A substitutional antimony impurity at the sulfur site in silver(I) sulfite (P21/c) (1 in every 8 substituted) was studied in PBEsol (remark: doubtful: the moment doesn't fit the electron count, so bands are partly filled on this k-mesh), where its calculated largest eigenvalue gap in the neighborhood of the Fermi level equals 1.966 eV and its calculated occupied-unoccupied gap equals 0.000 eV. When undoped Ag2SO3 (P21/c) is measured, the optical gap is 3.31 eV (powder, UV-vis diffuse reflectance). Within HSE06, a neutral rubidium vacancy in KO6RbU2 (Fm-3m) (40-atom supercell) (remark: doubtful) is found to have a calculated largest eigenvalue gap in the neighborhood of the Fermi level of 1.430 eV. Within evGW0@r²SCAN, a substitutional lead impurity at the thallium site in F6NaRb2Tl (Fm-3m) (1 in every 4 substituted) (remark: doubtful) is found to have a calculated largest eigenvalue gap in the neighborhood of the Fermi level of 3.576 eV. Within r2SCAN, a substitutional silicon impurity at the bismuth site in BiI6InNa2 (R3) (1 in every 4 substituted) is found to have a calculated largest eigenvalue gap in the neighborhood of the Fermi level of 1.111 eV and a calculated occupied-unoccupied gap of 0.000 eV. A neutral cadmium vacancy (site 1 of 4) in Cd4S4TeZn (Cm) (30-atom supercell) was studied in r²SCAN+SOC (remark: doubtful), where its calculated largest eigenvalue gap in the neighborhood of the Fermi level equals 0.668 eV. A substitutional bismuth impurity at the germanium site in stannite-type Cu2GeHgS4 (1 in every 4 substituted) was studied in HSE06, where its calculated largest eigenvalue gap in the neighborhood of the Fermi level equals 0.786 eV and its calculated occupied-unoccupied gap equals 0.000 eV. Experimentally, undoped Cu2GeHgS4 (high-temperature orthorhombic, Pmn21) has a band gap of 1.6 eV. Within HSE06, CsK4CuO2Se (P4/mmm) is found to have a calculated largest eigenvalue gap in the neighborhood of the Fermi level of 2.546 eV and a calculated occupied-unoccupied gap of 2.546 eV. ZrTi2SiO8 (Cmmm) was studied in HSE06, where its calculated largest eigenvalue gap in the neighborhood of the Fermi level equals 3.438 eV and its calculated occupied-unoccupied gap equals 3.438 eV. Within HSE06, BBaS3 (P1) is found to have a calculated largest eigenvalue gap in the neighborhood of the Fermi level of 2.741 eV and a calculated occupied-unoccupied gap of 2.741 eV. Within HSE06, a substitutional germanium impurity at the titanium site in anatase titanium(IV) oxide (1 in every 18 substituted) is found to have a calculated largest eigenvalue gap in the neighborhood of the Fermi level of 3.812 eV and a calculated occupied-unoccupied gap of 3.812 eV. Experimentally, undoped TiO2 (anatase, I41/amd) has a band gap of 3.2 eV. A substitutional indium impurity at the cadmium site (site 2 of 2) in Cd2Hg2MgTe5 (Cm) (1 in every 6 substituted) was studied in r2SCAN, where its calculated largest eigenvalue gap in the neighborhood of the Fermi level equals 0.640 eV and its calculated occupied-unoccupied gap equals 0.000 eV. Within PBEsol, cadmium diphosphate (P-1) is found to have a calculated largest eigenvalue gap in the neighborhood of the Fermi level of 2.869 eV and a calculated occupied-unoccupied gap of 2.869 eV. Within r²SCAN+rVV10, a substitutional bromine impurity at the sulfur site (site 6 of 7) in a sheet of Hf5S7Se3 (1 in every 14 substituted) is found to have a calculated largest eigenvalue gap in the neighborhood of the Fermi level of 1.276 eV and a calculated occupied-unoccupied gap of 0.000 eV. A neutral copper self-interstitial in CuF6NaSr (P312) (27-atom supercell) was studied in r2SCAN, where its calculated largest eigenvalue gap in the neighborhood of the Fermi level equals 2.800 eV and its calculated occupied-unoccupied gap equals 0.000 eV. A neutral S-on-Se antisite in MgZn2S2Se (Cm) (36-atom cell) was studied in evGW0@r²SCAN, where its calculated largest eigenvalue gap in the neighborhood of the Fermi level equals 3.698 eV and its calculated occupied-unoccupied gap equals 3.698 eV. Within N12-SX, Ta substituting for W in a sheet of Ag2WSe4 (1 in 4) is found to have a calculated largest eigenvalue gap in the neighborhood of the Fermi level of 1.476 eV and a maximum local spin moment of 0.066 μB.